Crystal	Symmetry	System	Theory	Result
NbV3C2N2	Pmm2	on the lattice of NbW3C2N2	PBEsol	mean distance to the nearest neighbour 2.160 Å; mean distance from the V site to its 6 nearest neighbours 2.177 Å
zinc-blende BP	F-43m	+2.4% biaxial strain in the (001) plane, other dimensions held	PBE	mean distance to the nearest neighbour 2.000 Å; shortest distance from P to its first shell of neighbours 2.000 Å; longest distance from P to its first shell of neighbours 2.000 Å
CaCsI3	Pnma	lattice fixed to that of RbCaI3	PBEsol	mean distance to the nearest neighbour 3.193 Å; mean distance from the Cs site to its 8 nearest neighbours 3.804 Å
In2GeSiO7	Cm	strained +4.5% in shear between [100] and [010]	PBEsol	mean distance to the nearest neighbour 1.764 Å; shortest distance from O to its first shell of neighbours 1.613 Å; longest distance from O to its first shell of neighbours 1.762 Å
2H-WSe2	P63/mmc	+3.6% biaxial strain in the (0001) plane, other dimensions held	PBE+D3(BJ)	mean distance to the nearest neighbour 2.561 Å; shortest distance from Se to its first shell of neighbours 2.561 Å; longest distance from Se to its first shell of neighbours 2.561 Å
AlW2Ti2C3	P3m1	uniaxially strained by +2% along [0001], zero transverse strain	r2SCAN	mean distance to the nearest neighbour 2.224 Å; shortest distance from C to its first shell of neighbours 2.078 Å; longest distance from C to its first shell of neighbours 2.231 Å
Pb2ZrSnO6	Cm	+2.4% biaxial strain in the (001) plane, other dimensions held	PBEsol	mean distance to the nearest neighbour 2.120 Å; shortest distance from O to its first shell of neighbours 2.010 Å; longest distance from O to its first shell of neighbours 2.277 Å
SnPbAg2Se4	I-4	strained +2.25% in shear between [110] and [001]	PBE	mean distance to the nearest neighbour 2.663 Å; shortest distance from Se to its first shell of neighbours 2.588 Å; longest distance from Se to its first shell of neighbours 2.997 Å